Calculated properties

According to PBEsol, Ga3AlN2P2 [P3m1] has a volume of 15.3 Å³ per atom.